CdSbS2Br (C2/m, no. 12)
functional: r2SCAN+rVV10
theoretical density: 5.12 g/cm^3
formation energy with respect to competing phases: -19 meV atom⁻¹
cohesive energy of the solid: 3.00 eV per atom

Rb3SbSe4 (I-43m)
functional: r2SCAN+rVV10
theoretical density: 4.15 g/cm^3
formation energy with respect to competing phases: 11 meV atom⁻¹
cohesive energy of the solid: 3.03 eV per atom

Y2Ni17 (C2/m)
functional: DFT-PBE
theoretical density: 8.11 g/cm^3
formation energy with respect to competing phases: 37 meV atom⁻¹
cohesive energy of the solid: 4.87 eV per atom
N(EF): 1.43 per eV per atom
experimental value: Y2Ni17 (P63/mmc): density = 8.126 g/cm³ (from lattice constants)

rhenium(VI) fluoride (ReF6) (I4/m, no. 87)
functional: DFT-r2SCAN
theoretical density: 4.11 g/cm^3
formation energy with respect to competing phases: 17 meV atom⁻¹
cohesive energy of the solid: 4.16 eV per atom
experimental value: ReF6 (cubic, Im-3m): density = 4.06 g/cm³ (solid, not liquid)